{"compound": "C3H8NNaO6S", "space_group": "P21/c", "method": "r2SCAN+rVV10", "energy offset between the first and second valence bands [eV]": 0.00}
{"compound": "Sc-Ni-Sn compound Sc2NiSn", "space_group": "P21/m", "method": "DFT-r2SCAN", "partial DOS of Sc 3d states at EF per eV and Sc atom": 0.43, "partial DOS of Ni 3d states at EF per eV and Ni atom": 0.23, "partial DOS of Sn 5s states at EF per eV and Sn atom": 0.009, "partial DOS of Sn 5p states at EF per eV and Sn atom": 0.13}
{"compound": "Na2PaU2Se6 (sodium protactinium uranium selenide)", "space_group": "C2/m", "method": "r2SCAN+rVV10", "electron effective mass along b [m_0]": 0.44, "electron effective mass along the a axis [m_0]": 0.44, "effective mass of electrons along the ab-plane normal [m_0]": 0.85}
{"compound": "W-Rh-Pt compound WRh2Pt4", "space_group": "C2/m", "method": "DFT-r2SCAN", "partial DOS of W 5d states at EF per eV and W atom": 0.50, "partial DOS of Rh 4d states at EF per eV and Rh atom": 0.88, "partial DOS of Pt 5d states at EF per eV and Pt atom": 0.68}